We ran PBEsol on HSE06 geometries on Fe on Ga's site next to a vacancy of N in wurtzite GaN in P63mc (charge +2, spin 2, about Cs symmetry, nucleus: Ga with 4 N at 1.94 to 1.96 Å, 3.09 Å from the atom with the most spin, mean of 2 alike) and found that its ⁶⁹Ga quadrupole coupling constant is 5.59 MHz and its net spin within the atom's Voronoi cell is 0.012 electrons.